DFT results

| crystal | symmetry | case | experiment | functional | remark | result |
|---|---|---|---|---|---|---|
| HgBaAsF | P4/nmm | 3 GPa | - | r²SCAN | - | lattice parameter a 4.436 Å; ρ 8.089 g/cc; ⟨d_NN⟩ 2.711 Å; d_min(Ba–first shell) 2.627 Å; longest Ba–neighbour distance in the first coordination sphere 2.627 Å; relative volume variation -5.327 % |
| skippenite (Bi2Se2Te) | - | - | a = 4.218, c = 29.24 Å (tetradymite type), density 7.94 g/cm³ (skippenite, calculated from X-ray cell) | HSE06+D3 | - | lattice parameter a 4.216 Å; c-axis lattice parameter 30.11 Å; ρ 7.558 g/cc; ⟨d_NN⟩ 2.928 Å; d_min(Bi–first shell) 2.854 Å; longest Bi–neighbour distance in the first coordination sphere 3.221 Å |
| ordered Ga0.5Al0.5N | C2/m | - | - | GGA-PBEsol | - | lattice parameter a 9.703 Å; unit-cell parameter b 2.925 Å; c-axis lattice parameter 5.071 Å; ρ 5.845 g/cc; ⟨d_NN⟩ 2.054 Å; lattice parameter β (conventional cell) 99.99 deg |
| tetragonal Ru2Sr3O7 | - | biaxially strained by -1.6% in the (001) plane | unstrained Ru2Sr3O7 (Sr3Ti2O7 type, I4/mmm): a = 3.89, c = 20.552 Å | r²SCAN | - | lattice parameter a 3.881 Å; c-axis lattice parameter 20.56 Å; ρ 6.188 g/cc; ⟨d_NN⟩ 2.112 Å; d_min(O–first shell) 1.941 Å; longest O–neighbour distance in the first coordination sphere 2.014 Å |
| BiPd6Ca | Cmmm | P4/mmm-type ordering | - | r²SCAN | - | lattice parameter a 5.811 Å; unit-cell parameter b 5.811 Å; c-axis lattice parameter 8.113 Å; ρ 10.76 g/cc; ⟨d_NN⟩ 2.870 Å |
| C6H14P4O4Te2 | P-1 | biaxially strained by -2.4% in the (001) plane | - | rVV10 | - | lattice parameter a 5.790 Å; unit-cell parameter b 7.422 Å; c-axis lattice parameter 10.23 Å; ρ 2.202 g/cc; ⟨d_NN⟩ 1.369 Å; d_min(Te–first shell) 2.049 Å |
| GeTiO3 | P4mm | 16 GPa | - | HSE | - | lattice parameter a 3.689 Å; c-axis lattice parameter 3.990 Å; ρ 5.152 g/cc; ⟨d_NN⟩ 1.880 Å; d_min(Ti–first shell) 1.701 Å; longest Ti–neighbour distance in the first coordination sphere 1.701 Å |
| PtPd3Ni2Si3 | Amm2 | +0.75% biaxial strain in the (001) plane | - | r²SCAN | - | lattice parameter a 3.602 Å; unit-cell parameter b 10.63 Å; c-axis lattice parameter 6.235 Å; ρ 9.963 g/cc; ⟨d_NN⟩ 2.365 Å; d_min(Pd–first shell) 2.371 Å |
| ordered Cd0.125Hg0.375Zn0.5Se | P3m1 | - | - | r²SCAN | - | lattice parameter a 4.167 Å; c-axis lattice parameter 27.58 Å; ρ 6.436 g/cc; ⟨d_NN⟩ 2.524 Å; d_min(Hg–first shell) 2.631 Å; longest Hg–neighbour distance in the first coordination sphere 2.646 Å |
| BiSeI | P2_1/m | biaxially strained by -1% in the (100) plane | unstrained BiSeI (Pnma): density 7.16 g/cm³ (298 K, X-ray) | r²SCAN+D3(BJ) | - | lattice parameter a 6.900 Å; unit-cell parameter b 4.183 Å; c-axis lattice parameter 7.452 Å; ρ 6.413 g/cc; ⟨d_NN⟩ 2.957 Å; d_min(I–first shell) 3.245 Å |
| InSbTe3 | Cmc21 | - | - | r²SCAN+D3(BJ) | - | lattice parameter a 4.260 Å; unit-cell parameter b 21.13 Å; c-axis lattice parameter 7.238 Å; ρ 6.315 g/cc; ⟨d_NN⟩ 2.941 Å |
| NiCo3 | R-3m | biaxially strained by +1.5% in the (0001) plane | - | GGA-PBEsol | - | lattice parameter a 2.484 Å; c-axis lattice parameter 23.85 Å; ρ 9.207 g/cc; ⟨d_NN⟩ 2.446 Å; d_min(Co–first shell) 2.441 Å; longest Co–neighbour distance in the first coordination sphere 2.484 Å |
| Sn3Pd8 | C2/m | +3% uniaxial deformation along [100] | - | r²SCAN | - | lattice parameter a 8.872 Å; unit-cell parameter b 3.963 Å; c-axis lattice parameter 10.67 Å; ρ 11.18 g/cc; ⟨d_NN⟩ 2.748 Å; d_min(Pd–first shell) 2.720 Å |
| GaLi3N2 | Ia-3 | - | a = 9.605 Å, density 3.35 g/cm³ (powder) | r²SCAN | - | lattice parameter a 9.559 Å; ρ 3.607 g/cc; ⟨d_NN⟩ 2.016 Å; d_min(Li–first shell) 2.060 Å; longest Li–neighbour distance in the first coordination sphere 2.528 Å |
| LiBi2NbO6 | R3 | R3 order with 67% unlike pairs | - | GGA-PBEsol | doubtful: a label or description may not fit the structure that was computed | lattice parameter a 5.719 Å; c-axis lattice parameter 14.38 Å; ρ 7.509 g/cc; ⟨d_NN⟩ 2.073 Å |
| PtCo | R-3m | 10 GPa | PtCo (P4/mmm) at ambient pressure: density 15.5 g/cm³ | r²SCAN | - | lattice parameter a 2.654 Å; c-axis lattice parameter 12.69 Å; ρ 16.35 g/cc; ⟨d_NN⟩ 2.611 Å; mean Pt-site bond distance (CN = 12) 2.633 Å |